Calculated properties

Q: What does RPBE//rev-vdW-DF2 give for cyclic C(CH2CH3)CH2CH2CH2CH2 adsorbed on the Mo(110) surface (remark: the same calculation in rev-vdW-DF2 missed its lab check)?
A: The formation energy w.r.t. CH4(g) + H2(g) is 6.92 eV.

Q: What does RPBE//rev-vdW-DF2 give for the Hf(HBr)NBr adsorbate on the Hf/N-terminated HfN(100) facet (remark: the same calculation in rev-vdW-DF2 missed its lab check; the program warned about an electronic state)?
A: The formation energy relative to Hf(s), HBr(g), NH3(g) and H2(g) is -1.95 eV.

Task: estimate the rev-vdW-DF2 result for Mo((CH3)3CN)2(N(CH3)2) adsorbed on Mo/N-terminated β-Mo2N(001) (remark: this method missed its lab check; the program warned about an electronic state).
Answer: formation energy relative to Mo(s), CH4(g), NH3(g) and H2(g) 4.14 eV

Task: estimate the rev-vdW-DF2 result for Al(C2H5)2(ads) on Al-terminated CuAl2(001), θ phase (remark: this method missed its lab check).
Answer: formation energy, ΔE_form, using solid Al, CH4 gas and H2 gas as references 2.17 eV